[rev-vdW-DF2] MoSeTe in P63mc: calculated lowest direct bandgap = 1.236 eV
[PET-OMat-S (machine-learned potential)] Mg2SnZn3S3Se3 in P31m: E_form = -0.78 eV/atom
[DFT (PBEsol)] TlBS3 in P21/c, (010) surface, 17.6 Å film: calculated band gap Eg = 1.70 eV
[r2SCAN meta-GGA] L12 TiCo3 in Pm-3m, (111) surface, 6.1 Å film (remark: doubtful): vacuum work function = 4.99 eV
[r2SCAN meta-GGA] Ga4AlP2As3 in R3m: electron effective mass m* = 0.12 m0
[DFT (PBEsol)] Ba5SrO6 in C2/m, Rb substituting for Ba (site 1 of 3), 1 in 10: unit-cell parameter a = 20.08 angstrom, cell length b = 3.864 angstrom, c lattice constant = 6.693 angstrom, ⟨dNN⟩ (dopant site, 6-fold coordination) = 2.886 angstrom, volumetric strain based on volume per atom = -0.258 %
[DFT (PBEsol)] ScInGa2Al4P8 in Pm: calculated band gap Eg = 1.02 eV
[DFT-LDA] CoNiGeSi(010) slab in P2_1/m, 6.5 Å film: calculated band gap Eg = 0.00 eV
[DFT (PBEsol)] AlAs in Pa-3, (001) surface, 13.9 Å film: electron affinity χ = 4.28 eV [expt.: AlAs (F-43m): electron affinity 3.5 eV (300 K)]
[DFT (PBEsol)] hcp Cu(10-10) slab in P6_3/mmc, 10.9 Å film: average nearest-neighbor distance = 2.491 angstrom, geometric slab thickness excluding atomic radii = 9.308 angstrom, min. internuclear distance = 2.461 angstrom
[DFT-LDA] ZrSn3S8 in P2/m, ultrathin sheet, 2 layers: ionisation energy = 6.79 eV
[DFT (PBEsol)] YAl2 in Fd-3m, neutral vacant Al site, 24-atom cell, Y-rich: defect formation energy = 1.39 eV